| formula | system | method | remark | result |
|---|---|---|---|---|
| Si-O cleavage by aqueous HO₂⁻ (O-O bond preserved) in a Si(OH)F₂-OSi(OH)₃ cluster representing SiO₂ | 3 additional explicit water molecules, 1 M etchant, associative pathway, not the lowest path found | r2SCAN-D4/SMD//B3LYP-D4 | this method missed its lab check | Gibbs free energy of activation ΔG‡ at 25 °C for the greatest climb from the reactants or any previously reached minimum 78.3 kJ/mol |
| m-hafnia | complex formed by a silicon atom occupying a hafnium lattice site and a tantalum atom occupying a hafnium lattice site, net charge -1 e | DFT (r2SCAN) | - | Bader atomic charge at a single O site (distance to defect centre: 4.7 Å) -1.35 e; Bader atomic charge at a single Hf site (distance to defect centre: 4.8 Å) 2.63 e; Bader atomic charge at a single Hf site (distance to defect centre: 5.0 Å) 2.63 e; Bader atomic charge at a single Hf site (distance to defect centre: 5.2 Å) 2.65 e |
| In-Zn-O in the amorphous phase (In:Zn at. ratio 2:1) | O atom (bonded to 3 In and 1 Zn at 2.09 to 2.47 Å), defect-free, melt-quenched sample 3 | LAK on r2SCAN geometries | such values missed their lab check; a learned potential made the glass | C_Q(¹⁷O) 1.90 MHz |
| In-Zn-O in the amorphous phase (In:Zn at. ratio 1:3) | Zn atom (bonded to 4 O at 1.89 to 2.00 Å), defect-free, melt-quenched sample 5 | LAK on r2SCAN geometries | such values missed their lab check; a learned potential made the glass | electric quadrupole interaction constant C_Q(⁶⁷Zn) -22.1 MHz |